We ran HSE06 on a neutral Li interstitial in Sr2MgS3 [P-3m1] (24-atom cell, from the pure elements) (remark: doubtful: it includes the strain energy of another functional's geometry) and found that its formation enthalpy is 1.79 eV.